Calculated properties

* Ba2TiNbSe6 (P-3m1, trigonal), in the Ba2TiNbS6 lattice: DFT-LDA (remark: doubtful) total density of states (TDOS) at EF 0.171 states/eV per atom
* W3Ru3AlSi2 (P-62m): LAK total density of states (TDOS) at EF 0.648 states/eV per atom
* SnCuO2 (P4mm, tetragonal): LDA (VWN) total density of states (TDOS) at EF 0.486 states/eV per atom, average electron speed at the Fermi level 3.082 10⁵ m/s
* Zr3N (R-3c), -1.5% biaxial strain in the (0001) plane: PBE+rVV10L total density of states (TDOS) at EF 0.843 states/eV per atom
* CoPtPdZn (Pmm2, orthorhombic), biaxially strained by -2% in the (100) plane: GGA-PBEsol total density of states (TDOS) at EF 0.972 states/eV per atom, average electron speed at the Fermi level 2.442 10⁵ m/s, degree of spin polarisation around EF -72.41 %, maximum local spin moment 1.919 μ_B
* WC-type niobium mononitride: optB88-vdW total density of states (TDOS) at EF 0.112 states/eV per atom
* LaCo2B2 (I4/mmm, tetragonal): DFT-LDA total density of states (TDOS) at EF 0.448 states/eV per atom
* W2AlNi (Pmm2, orthorhombic), under 8 GPa: PBE+rVV10L total density of states (TDOS) at EF 0.983 states/eV per atom, average electron speed at the Fermi level 2.578 10⁵ m/s